DFT results

PtSe (space group R-3m, no. 166) by DFT-r2SCAN -> net magnetic moment μ 0.00 μB per atom
CuNi2PtO5 (space group Imma, no. 74) by r²SCAN+U (remark: the magnetic order is undecided) -> net magnetic moment μ 0.06 μB per atom
Co13Ni10B6 (space group Fm-3m) by DFT-PBEsol -> net magnetic moment μ 0.61 μB per atom
ZnBe2Te3 (space group P31, no. 144) by r²SCAN+rVV10 -> net magnetic moment μ 0.00 μB per atom
TiRu2O7 (space group C2221, no. 20) by r²SCAN+rVV10 -> net magnetic moment μ 0.00 μB per atom
SrHf7O15 (space group P-1, no. 2) by DFT-r2SCAN -> net magnetic moment μ 0.00 μB per atom
Rh2O3(II)-type Fe2O3 (space group Pbcn) by DFT-r2SCAN -> net magnetic moment μ 0.00 μB per atom [measured: Fe2O3 (γ, Fd-3m): saturation moment per atom = 0.49 μB (approximate)]
SrCu3O3 (space group I-4m2, no. 119) by DFT-r2SCAN -> net magnetic moment μ 0.00 μB per atom
Fe2SiO3Se (space group P-1) by r²SCAN+rVV10 -> net magnetic moment μ 0.00 μB per atom
Li3ScF6 (space group P-3c1, no. 165) by r²SCAN0 -> net magnetic moment μ 0.00 μB per atom
MnInO2(BO3) (space group P-1) by r²SCAN+U -> net magnetic moment μ 0.00 μB per atom
CuFeRh2O5 (space group P-6m2, no. 187) by DFT-HSE06 (remark: the magnetic order is undecided) -> net magnetic moment μ 0.00 μB per atom
TiNbSe2 (space group P63/mmc, no. 194) by vdW-DF3-opt2 -> net magnetic moment μ 0.00 μB per atom
As2TeSeS (space group P21/c, no. 14) by optB86b-vdW -> net magnetic moment μ 0.00 μB per atom
Cu2HgSn2O4 (space group P21/c) by r²SCAN+rVV10 -> net magnetic moment μ 0.00 μB per atom
Y3ScCu4Ge2Si2 (space group Cmc21, no. 36) by r²SCAN+rVV10 -> net magnetic moment μ 0.00 μB per atom
NbSbSe4 (space group P-6m2, no. 187) by r²SCAN+rVV10 (remark: the magnetic order is undecided) -> net magnetic moment μ 0.16 μB per atom
Mn2CoZn (space group P4mm, no. 99) by DFT-r2SCAN (remark: the magnetic order is undecided) -> net magnetic moment μ 0.25 μB per atom
RhHfO4 (space group P21/m) by DFT-r2SCAN -> net magnetic moment μ 0.00 μB per atom
SrLa3SbSe4 (space group P-1, no. 2) by DFT-r2SCAN -> net magnetic moment μ 0.00 μB per atom
iron arsenide (FeAs) (space group P63/mmc, no. 194) by DFT-r2SCAN -> net magnetic moment μ 0.00 μB per atom
Y3TiO6 (space group R-3, no. 148) by r²SCAN+U (remark: the magnetic order is undecided) -> net magnetic moment μ 0.10 μB per atom
Na2SnOsO6 (space group P21/c, no. 14) by r²SCANh -> net magnetic moment μ 0.20 μB per atom
Ca3La2N4 (space group Pnnm, no. 58) by DFT-r2SCAN -> net magnetic moment μ 0.00 μB per atom
WMoN4 (space group Imm2) by DFT-r2SCAN -> net magnetic moment μ 0.00 μB per atom
YMnZr2N4 (space group R3m, no. 160) by DFT-r2SCAN -> net magnetic moment μ 0.00 μB per atom
CrO(SO4) (space group C2/c, no. 15) by r²SCAN+U (remark: the magnetic order is undecided) -> net magnetic moment μ 0.00 μB per atom
Ba3ScRhBi4 (space group Cm, no. 8) by DFT-r2SCAN -> net magnetic moment μ 0.00 μB per atom
LiFeSe2 (space group P3m1, no. 156) by r²SCANh -> net magnetic moment μ 0.00 μB per atom
ZnAl2SnO6 (space group R3, no. 146) by r²SCAN+rVV10 -> net magnetic moment μ 0.00 μB per atom
LaAu3Zn5 (space group P4/nmm, no. 129) by DFT-r2SCAN -> net magnetic moment μ 0.00 μB per atom
MnRh3Al4 (space group Im-3m, no. 229) by revTPSS -> net magnetic moment μ 0.00 μB per atom